DFT results

According to r2SCAN+rVV10, Ag(HF2)F2 (Cmcm, No. 63) has a hull distance of 48 meV per atom, a cohesive energy of 2.80 eV atom⁻¹ and a ρ_calc of 4.30 g/cc. According to r2SCAN, La3Mg2Co intermetallic (Cmmm, No. 65) has a shortest La–Co bond length of 2.70 Å and a nearest-neighbour spacing d(Mg–Mg) of 3.15 Å.